Calculated properties

NbRhAl2 (110) surface in P4/mmm, no. 123, 10.4 Å film | LDA | E_vac − EF: 4.7 eV
MgNiSn2 (100) surface in Cmmm, no. 65, 9.2 Å film | r2SCAN | E_vac − EF: 4.2 eV
Pt2PdIn4 (10-11) surface in R-3m, no. 166, 10.8 Å film | r2SCAN | E_vac − EF: 4.1 eV
Fe2NiGa (100) surface in I4/mmm, no. 139, 5.2 Å film | r2SCAN | E_vac − EF: 4.4 eV